{"compound": "BaPd2PAs", "space_group": "P4/mmm, No. 123", "system": "neutral phosphorus-site vacancy, 30-atom supercell", "method": "PBE", "remark": "doubtful", "density of states N(E) averaged over approximately E_F ± 0.4 eV [states/eV per atom]": 0.481}
{"compound": "Hf2TiCN2", "space_group": "P3m1, No. 156", "system": "chlorine on the carbon site, 1/4 substitution", "method": "r2SCAN", "density of states N(E) averaged over approximately E_F ± 0.4 eV [states/eV per atom]": 0.325}
{"compound": "Co3NiSi8", "space_group": "Cmmm", "system": "neutral Ni-on-Co antisite (site 1 of 2), 24-atom cell", "method": "RPBE", "density of states N(E) averaged over approximately E_F ± 0.4 eV [states/eV per atom]": 0.217}
{"compound": "ordered Ta0.75Nb0.25N", "space_group": "Pm, No. 6", "method": "PBEsol", "density of states N(E) averaged over approximately E_F ± 0.4 eV [states/eV per atom]": 0.317}
{"compound": "BaSrRuO4", "space_group": "I4mm", "method": "PBEsol+U", "density of states N(E) averaged over approximately E_F ± 0.4 eV [states/eV per atom]": 0.524}
{"compound": "TaVN2", "space_group": "P3, No. 143", "system": "neutral tantalum-on-vanadium antisite (site 1 of 3), 36-atom supercell", "method": "PBEsol", "remark": "doubtful", "density of states N(E) averaged over approximately E_F ± 0.4 eV [states/eV per atom]": 0.284}
{"compound": "TaW2MoS8", "space_group": "P3m1, No. 156", "method": "r²SCAN+rVV10", "density of states N(E) averaged over approximately E_F ± 0.4 eV [states/eV per atom]": 0.167}
{"compound": "Ge2Si7C", "space_group": "Cm, No. 8", "system": "neutral germanium-site vacancy (next to 2 Ge and 2 Si), 30-atom supercell", "method": "GFN1-xTB (tight binding)", "density of states N(E) averaged over approximately E_F ± 0.4 eV [states/eV per atom]": 0.238}
{"compound": "NbSiC2", "space_group": "P63mc, No. 186", "system": "tantalum on the niobium site, 1/8 substitution", "method": "PBE", "density of states N(E) averaged over approximately E_F ± 0.4 eV [states/eV per atom]": 0.398}
{"compound": "ordered Ta0.125Nb0.875N", "space_group": "Fmm2, No. 42", "system": "neutral niobium-site vacancy (site 1 of 4), 32-atom supercell", "method": "PBEsol", "density of states N(E) averaged over approximately E_F ± 0.4 eV [states/eV per atom]": 0.234}
{"compound": "TiWMo2Al12", "space_group": "P-1", "method": "PBEsol", "density of states N(E) averaged over approximately E_F ± 0.4 eV [states/eV per atom]": 0.327}
{"compound": "cubic perovskite potassium bismuthate", "space_group": "Pm-3m, No. 221", "method": "PBEsol", "remark": "doubtful", "density of states N(E) averaged over approximately E_F ± 0.4 eV [states/eV per atom]": 0.262}
{"compound": "IrNiSi4", "space_group": "R-3m, No. 166", "method": "r2SCAN", "density of states N(E) averaged over approximately E_F ± 0.4 eV [states/eV per atom]": 0.205}
{"compound": "Ge2ScGaTe5", "space_group": "P3m1, No. 156", "method": "r2SCAN", "density of states N(E) averaged over approximately E_F ± 0.4 eV [states/eV per atom]": 0.352}
{"compound": "La6In2CO", "space_group": "P4/mmm, No. 123", "system": "barium on the lanthanum site (next to 2 C), 16.7% Ba substitution", "method": "PBE", "density of states N(E) averaged over approximately E_F ± 0.4 eV [states/eV per atom]": 0.703}
{"compound": "AlCu", "space_group": "P-1, No. 2", "system": "neutral aluminum-site vacancy (next to 3 Al and 8 Cu), 30-atom supercell", "method": "PBEsol", "density of states N(E) averaged over approximately E_F ± 0.4 eV [states/eV per atom]": 0.242}
{"compound": "cubic Laves phase lanthanum dialuminide", "method": "r2SCAN", "density of states N(E) averaged over approximately E_F ± 0.4 eV [states/eV per atom]": 0.525}
{"compound": "L11 PtAg", "space_group": "R-3m", "method": "vdW-DF2", "density of states N(E) averaged over approximately E_F ± 0.4 eV [states/eV per atom]": 0.428}
{"compound": "A15 trichromium silicide", "system": "niobium on the chromium site, 16.7% Nb substitution", "method": "SCAN", "density of states N(E) averaged over approximately E_F ± 0.4 eV [states/eV per atom]": 0.624}
{"compound": "Mg3CdCu8", "space_group": "P-4m2", "method": "PBEsol", "density of states N(E) averaged over approximately E_F ± 0.4 eV [states/eV per atom]": 0.374}
{"compound": "TiTaAlC", "space_group": "P-3m1, No. 164", "system": "zinc on the aluminum site, 1/8 substitution", "method": "r²SCAN+SOC", "density of states N(E) averaged over approximately E_F ± 0.4 eV [states/eV per atom]": 0.314}
{"compound": "tetragonal WSi2", "space_group": "I4/mmm", "system": "neutral O interstitial, under +1% of biaxial strain in the (001) plane, 27-atom cell", "method": "PBE", "density of states N(E) averaged over approximately E_F ± 0.4 eV [states/eV per atom]": 0.196}
{"compound": "ordered Hf0.125Ti0.875Si", "space_group": "Pm, No. 6", "system": "neutral silicon-site vacancy (site 7 of 8), 32-atom supercell", "method": "PBEsol", "density of states N(E) averaged over approximately E_F ± 0.4 eV [states/eV per atom]": 0.523}
{"compound": "HfTi3Si3Ge", "space_group": "Pm", "method": "r²SCAN+D3(BJ)-ATM", "density of states N(E) averaged over approximately E_F ± 0.4 eV [states/eV per atom]": 0.359}
{"compound": "D023 hafnium trialuminide", "space_group": "I4/mmm, No. 139", "system": "niobium on the hafnium site, 12.5% Nb substitution", "method": "revPBE", "density of states N(E) averaged over approximately E_F ± 0.4 eV [states/eV per atom]": 0.293}
{"compound": "PdNiSi", "space_group": "P31m", "system": "neutral Si-on-Ni antisite, 27-atom cell", "method": "r2SCAN", "density of states N(E) averaged over approximately E_F ± 0.4 eV [states/eV per atom]": 0.253}
{"compound": "Sn2PbSi5", "space_group": "Cm", "system": "Bi substituting for Pb, 1 in 4", "method": "r2SCAN", "density of states N(E) averaged over approximately E_F ± 0.4 eV [states/eV per atom]": 0.140}
{"compound": "Hf6ZrC4N3", "space_group": "R3m, No. 160", "method": "PBEsol", "density of states N(E) averaged over approximately E_F ± 0.4 eV [states/eV per atom]": 0.205}
{"compound": "Bi3Se4", "system": "chlorine on the selenium site (6-fold site) in a sheet, 1/16 substitution", "method": "r2SCAN", "remark": "doubtful", "density of states N(E) averaged over approximately E_F ± 0.4 eV [states/eV per atom]": 0.251}
{"compound": "IrPt", "space_group": "R-3m, No. 166", "system": "neutral platinum-on-iridium antisite, 32-atom supercell", "method": "r2SCAN", "density of states N(E) averaged over approximately E_F ± 0.4 eV [states/eV per atom]": 1.262}
{"compound": "Ga2AlPSb2", "space_group": "P3m1, No. 156", "method": "LDA", "density of states N(E) averaged over approximately E_F ± 0.4 eV [states/eV per atom]": 0.056}
{"compound": "NiCo2S4", "space_group": "Fd-3m", "method": "LAK", "density of states N(E) averaged over approximately E_F ± 0.4 eV [states/eV per atom]": 0.550}